formula & space group & case & method & remark & result & experiment \\
\hline
FeVTa$_2$ & P4/mmm & - & r2SCAN meta-GGA & doubtful & magnetization M 0.03 μ_B/atom & - \\
Y2AuPb & P21/m & - & OFR2 & - & calculated E$_g$ 0.00 eV & - \\
BiTaTi & P4/nmm & - & DFT (PBEsol) & - & mean atomic volume 19.3 Å³/atom & - \\
Al$_2$Ti$_2$PtRh$_2$ & P2$_1$/m & 2/2 SL & PET-OMat-S (machine-learned potential) & - & mean atomic volume 15.8 Å³/atom & - \\
Y$_3$MgC & Pm-3m & - & N12 & - & density of states N(E) averaged over approximately E$_F$ ± 0.4 eV 1.020 states/eV per atom & - \\
GaAlCu$_2$Co$_2$Ru$_2$ & P4mm & 2/2 SL & r2SCAN meta-GGA & - & magnetization M 0.55 μ_B/atom & - \\
AgAu & P4/mmm & 3 + 3 superlattice & MACE-MPA-0 (machine-learned potential) & - & mean atomic volume 18.2 Å³/atom & - \\
TaSe$_2$ & R-3m & - & r²SCAN+D3(BJ) & - & calculated E$_g$ 0.00 eV & TaSe2 (phase not stated): band gap = 0 eV (a metal, no gap) \\
Lu$_4$Sb$_2$BiAs & R-3m & 1/1 SL & PET-MAD-S 1.6 (machine-learned potential) & - & second-order elastic constant C$_{44}$ 56.04 GPa; Voigt-Reuss-Hill Poisson ratio ν$_{VRH}$ 0.233; polycrystalline longitudinal sound velocity 3.582 km s⁻¹; polycrystalline transverse sound velocity 2.114 km s⁻¹; Debye temperature from elastic constants 233.6 K & - \\
Ti3Pd & Pm-3n & - & r²SCAN+rVV10 & - & density of states N(E) averaged over approximately E$_F$ ± 0.4 eV 1.251 states/eV per atom & - \\
GaAl$_2$InAs$_2$Sb$_2$ & P1 & - & PET-OMat-S (machine-learned potential) & - & polycrystalline transverse sound velocity 2.521 km s⁻¹; Debye temperature from elastic constants 274.3 K & - \\
Al$_8$Fe$_2$CoMn & P4/mmm & 1/1 SL & PBEsol+DMFT & - & largest persistent d-electron local moment in the paramagnet 0.992 μB; instantaneous d-shell moment (maximum over sites) 2.054 μB; mass enhancement factor 1.969 & - \\